HSE06 on r2SCAN geometries gives a Zn atom (bonded to 4 O; 3.31 Å from the defect) at an O vacancy (charge +2; the missing O was bonded to 2 In and 1 Ga; nearest metals In at 2.5 Å, In at 2.6 Å, Ga at 2.6 Å, Ga at 3.2 Å and Zn at 3.2 Å) in a-InGaZnO4 obtained at a quenching rate of 3 K ps⁻¹ (remark: such values missed their lab check; a learned potential made the glass) a ⁶⁷Zn quadrupolar coupling constant C_Q of -23.4 MHz.